Calculated properties

With SevenNet-l3i5 (machine-learned potential), we obtain for the S(N) defect in w-boron nitride (1 in every 18 substituted) a substitution energy E_sub of 4.03 eV.
With DFT (PBE), we obtain for the Nb(Re) defect in Li2IrReO6 in R3, #146 (1 in every 4 substituted) (remark: doubtful: it includes the strain energy of another functional's geometry) a substitution energy E_sub of -2.58 eV.
Calculations on the Bi(Mg) defect in MgAl2HfO6 in Imm2, #44 (1 in every 4 substituted) with DFT (PBE) yield a substitution energy E_sub of 5.79 eV.
Calculations on Ge substituting for B in Li3BS3 in Pnma (1 in 4) with DFT-LDA (remark: doubtful: it includes the strain energy of another functional's geometry) yield a substitution energy E_sub of 1.25 eV.
Calculations on the Si(Ge) defect in GeC7 in P-43m, #215 (1 in every 8 substituted) with DFT (PBE) yield a substitution energy E_sub of -2.24 eV.
Calculations on the P(C) defect in Si3CGe2 in I-4m2, #119 (1 in every 5 substituted) with PBE+D3(BJ) yield a substitution energy E_sub of -2.14 eV.
With PBE+D3, we obtain for the Al(Hg) defect in ordered Cd0.5Hg0.5Te in P3m1, #156 (1 in every 9 substituted) (remark: doubtful: it includes the strain energy of another functional's geometry) a substitution energy E_sub of -0.36 eV.
Calculations on the C(N) defect (next to 3 Ge) in ordered Ge1.5Si1.5N4 in P-6, #174 (1 in every 16 substituted) with DFT (PBE) yield a substitution energy E_sub of 2.42 eV.
With PET-OMat-S (machine-learned potential), we obtain for Si substituting for In (site 1 of 2) in In2GaAs3 in P3m1 (1 in 8) a substitution energy E_sub of 0.63 eV.
Calculations on Sn substituting for P in NbP in I41md (1 in 18) with DFT (PBEsol) yield a substitution energy E_sub of 3.30 eV.
With PBE+D3(BJ), we obtain for the Al(Pt) defect (next to 6 Se) in PtSSe in P3m1, #156 (1 in every 8 substituted) a substitution energy E_sub of -0.90 eV.
With DFT (PBE), we obtain for the Sb(As) defect (next to 6 Zr) in ordered Hf0.5Zr0.5As in P-6m2, #187 (1 in every 16 substituted) a substitution energy E_sub of 0.88 eV.
With DFT (PBEsol), we obtain for the Rb(Ba) defect in cubic barium stannate in Pm-3m, #221 (1 in every 7 substituted) a substitution energy E_sub of 4.51 eV.
With MS2, we obtain for the P(Ge) defect in wurtzite Si0.5Ge0.5 in P63mc, #186 (1 in every 24 substituted) (remark: doubtful: it includes the strain energy of another functional's geometry) a substitution energy E_sub of 0.44 eV.
Calculations on the Mo(Ta) defect in C15 TaV2 (1 in every 8 substituted) with r2SCAN meta-GGA yield a substitution energy E_sub of 0.04 eV.
With PBE+D3(BJ), we obtain for the Bi(Te) defect (4-fold site) in NaAlTe2 in Amm2, #38 (1 in every 18 substituted) a substitution energy E_sub of 1.22 eV.
With DFT (PBEsol), we obtain for the Mo(Ta) defect in TaNbO5 in Pmc21, #26 (1 in every 4 substituted) a substitution energy E_sub of 3.55 eV.
Calculations on the N(C) defect in TaVC in P3m1, #156 (1 in every 9 substituted) with DFT (PBE) yield a substitution energy E_sub of -1.14 eV.
Calculations on the Si(Sb) defect in rock-salt yttrium antimonide (1 in every 16 substituted) with MACE-MPA-0 (machine-learned potential) yield a substitution energy E_sub of 1.37 eV.
Calculations on Bi substituting for Pb in PbZnS2 in P63mc (1 in 8) with SevenNet-l3i5 (machine-learned potential) (remark: doubtful: it includes the strain energy of another functional's geometry) yield a substitution energy E_sub of 0.81 eV.
Calculations on the Bi(Ta) defect in TaW2N3 in R32, #155 (+2% (0001) epitaxial strain, dopant fraction 1/4) with DFT (PBEsol) yield a substitution energy E_sub of 6.06 eV.
With PET-OMAD-S (machine-learned potential), we obtain for the Cl(Se) defect in ordered Cd0.5Zn0.5S0.5Se0.5 in P3m1, #156 (1 in every 9 substituted) a substitution energy E_sub of -0.27 eV.
With DFT (PBEsol), we obtain for the C(P) defect (site 3 of 5) in ordered Ga0.2Al0.8P in Cm, #8 (1 in every 15 substituted) a substitution energy E_sub of 2.50 eV.
Calculations on the Mo(Ti) defect in rock-salt titanium carbide (1 in every 16 substituted) with DFT-LDA (remark: doubtful: it includes the strain energy of another functional's geometry) yield a substitution energy E_sub of 1.16 eV.